At the DFT (LDA) level, a N dopant on a Ge site in monoclinic ordered Ge0.125Si0.875 (Pm) (substituted fraction x = 1/4) shows a calculated gap between filled and empty levels of 0.000 eV. At the DFT-PBEsol level, a neutral missing Ga atom (next to 1 As, 1 P and 2 Sb) in triclinic Ga7P4As2Sb (P1) (28-atom host supercell) shows a calculated gap between filled and empty levels of 0.000 eV. At the mBJ level, a Ge dopant on a B site in KBBF (KBe2BO3F2) (substituted fraction x = 1/4) shows a calculated gap between filled and empty levels of 4.783 eV. At the DFT-PBEsol level, a neutral Te-on-Bi antisite (next to 1 Se and 5 Te) in a sheet of ordered BiSbSe0.5Te2.5 (20-atom host supercell) shows a calculated gap between filled and empty levels of 0.000 eV. At the PBE+U level, a neutral missing Mn atom in tetragonal LiMnNbO4 (P4322) (28-atom host supercell) shows a calculated gap between filled and empty levels of 0.830 eV. According to PBE+D3(BJ), a neutral Sb-on-Ga antisite (site 1 of 4) in triclinic ordered Ga0.8Al0.2As0.8Sb0.2 (P1) (30-atom host supercell) has a calculated gap between filled and empty levels of 0.153 eV. At the hybrid DFT (HSE06) level, a neutral missing Ga atom in orthorhombic ordered CuIn0.5Ga0.5O2 (Pmma) (32-atom host supercell) shows a calculated gap between filled and empty levels of 0.000 eV, a net spin moment of the cell of 3 μB and a largest spin moment on one atom of 0.277 μB. At the DFT (r2SCAN) level, a neutral S-on-W antisite in trigonal ordered W0.5Mo0.5S0.5Te1.5 (P3m1) (24-atom host supercell) shows a calculated gap between filled and empty levels of 0.000 eV.